According to GGA-PBEsol, Al2LaSbO6 (P4/mmm) (periodic 2/2 multilayer) has an atomic volume of 11 A^3/atom.